Calculated properties

Within HSE06, SbIF<sub>2</sub> in Amm2 is found to have a computed band gap of 1.18 eV.
Na2TiO3 in C2/m was studied in evGW0, where its computed band gap equals 6.02 eV.